1. Al3S4 in C2/m: DFT-HSE06 (remark: doubtful: it includes the strain energy of another functional's geometry) E_f -0.99 eV atom⁻¹